Relaxed structures from a DFT study of these cases:
- Rh in place of one Ir atom 0.3 Å below the Al/Ir-terminated IrAl(110) surface
- Rh in place of one Ir atom 2.3 Å below the Al/Ir-terminated IrAl(110) surface
- Rh in place of one Ir atom 4.4 Å below the Al/Ir-terminated IrAl(110) surface

They can include metastable forms, forms that only their symmetry keeps from distorting, and reference structures, such as a clean host or a free molecule. Many lattices were held, and may come from another functional. Learned potentials proposed many of the starting structures, and made any amorphous part.

A slab (24 Al, 23 Ir and 1 Rh atoms), relaxed in rev-vdW-DF2 with the first 16 atoms held:
48
Lattice="7.3646 0 0 -2.4549 6.9434 0 0 0 24.1" pbc="T T F"
Al 3.682 0 5.5
Ir 6.137 0.868 5.5
Al 1.227 1.736 5.5
Ir 3.682 2.604 5.5
Al -1.227 3.472 5.5
Ir 1.227 4.34 5.5
Al 3.682 5.207 5.5
Ir -1.227 6.075 5.5
Al 0 0 7.626
Ir 2.455 0.868 7.626
Al 4.91 1.736 7.626
Ir 0 2.604 7.626
Al 2.455 3.472 7.626
Ir 4.91 4.34 7.626
Al 0 5.207 7.626
Ir 2.455 6.075 7.626
Al 3.684 0 9.739
Al 1.228 1.737 9.739
Al -1.226 3.473 9.74
Al 3.683 5.208 9.74
Ir 6.138 0.869 9.75
Ir 3.683 2.605 9.752
Ir 1.229 4.341 9.75
Ir -1.226 6.076 9.751
Al 0.003 0 11.891
Ir 2.457 0.869 11.86
Al 4.911 1.739 11.891
Ir 0.003 2.605 11.858
Al 2.458 3.473 11.891
Ir 4.912 4.341 11.861
Al 0.001 5.209 11.891
Ir 2.457 6.077 11.858
Ir 6.139 0.869 13.941
Ir 1.229 4.341 13.941
Al 3.684 0 14.036
Al 1.229 1.736 14.036
Ir 3.688 2.611 13.955
Al 6.135 3.474 14.047
Al 3.687 5.206 14.047
Ir -1.23 6.069 13.954
Ir 2.456 0.868 16.029
Ir -0.003 2.606 16.027
Rh 4.91 4.339 16.032
Ir 2.459 6.072 16.027
Al 7.358 0.008 16.271
Al 4.917 1.727 16.271
Al 2.445 3.475 16.271
Al 0.011 5.203 16.271

A slab (24 Al, 23 Ir and 1 Rh atoms), relaxed in rev-vdW-DF2 with the first 16 atoms held:
48
Lattice="7.3646 0 0 -2.4549 6.9434 0 0 0 24.1" pbc="T T F"
Al 3.682 0 5.5
Ir 6.137 0.868 5.5
Al 1.227 1.736 5.5
Ir 3.682 2.604 5.5
Al -1.227 3.472 5.5
Ir 1.227 4.34 5.5
Al 3.682 5.207 5.5
Ir -1.227 6.075 5.5
Al 0 0 7.626
Ir 2.455 0.868 7.626
Al 4.91 1.736 7.626
Ir 0 2.604 7.626
Al 2.455 3.472 7.626
Ir 4.91 4.34 7.626
Al 0 5.207 7.626
Ir 2.455 6.075 7.626
Al 1.227 1.735 9.74
Al 6.137 3.471 9.74
Al 3.682 5.207 9.74
Ir -1.228 6.075 9.745
Al 1.227 6.942 9.74
Ir 6.136 0.867 9.751
Ir 3.682 2.603 9.751
Ir 1.228 4.338 9.751
Ir 2.455 0.867 11.86
Al 4.905 1.738 11.898
Ir 0 2.602 11.858
Al 2.459 3.467 11.898
Ir 4.909 4.338 11.86
Al 0 5.206 11.889
Ir 2.455 6.074 11.858
Al 4.909 6.943 11.889
Ir 6.135 0.868 13.942
Rh 3.682 2.603 13.942
Ir 1.23 4.337 13.943
Ir -1.228 6.074 13.941
Al 3.681 0.006 14.035
Al 1.235 1.736 14.035
Al 6.13 3.468 14.036
Al 3.683 5.199 14.036
Ir 2.455 0.867 16.027
Ir 0.001 2.604 16.025
Ir 4.911 4.339 16.027
Ir 2.456 6.076 16.025
Al 0 0 16.277
Al 4.91 1.735 16.283
Al 2.455 3.471 16.283
Al 0.001 5.207 16.277

A slab (24 Al, 23 Ir and 1 Rh atoms), relaxed in rev-vdW-DF2 with the first 16 atoms held:
48
Lattice="7.3646 0 0 -2.4549 6.9434 0 0 0 24.1" pbc="T T F"
Al 3.682 0 5.5
Ir 6.137 0.868 5.5
Al 1.227 1.736 5.5
Ir 3.682 2.604 5.5
Al -1.227 3.472 5.5
Ir 1.227 4.34 5.5
Al 3.682 5.207 5.5
Ir -1.227 6.075 5.5
Al 0 0 7.626
Ir 2.455 0.868 7.626
Al 4.91 1.736 7.626
Ir 0 2.604 7.626
Al 2.455 3.472 7.626
Ir 4.91 4.34 7.626
Al 0 5.207 7.626
Ir 2.455 6.075 7.626
Al 3.679 0.001 9.743
Ir 6.136 0.867 9.75
Al 1.229 1.733 9.743
Al 6.137 3.47 9.738
Ir 1.227 4.338 9.75
Al 3.681 5.207 9.738
Ir 3.681 2.602 9.751
Ir -1.228 6.075 9.751
Al 0.006 0.001 11.888
Rh 2.454 0.866 11.852
Al 4.901 1.731 11.888
Ir 0 2.601 11.855
Al 2.454 3.462 11.888
Ir 4.909 4.338 11.855
Al -0.001 5.214 11.888
Ir 2.452 6.075 11.855
Ir 6.136 0.865 13.938
Ir 3.68 2.6 13.939
Ir 1.226 4.337 13.938
Ir -1.229 6.073 13.939
Al 1.227 1.733 14.03
Al 6.134 3.47 14.038
Al 3.682 5.204 14.038
Al 1.225 6.941 14.03
Ir 2.454 0.866 16.021
Ir 0 2.601 16.025
Ir 4.908 4.337 16.033
Ir 2.452 6.074 16.025
Al 4.909 1.734 16.278
Al 2.453 3.47 16.279
Al -0.002 5.204 16.278
Al 4.907 6.941 16.278
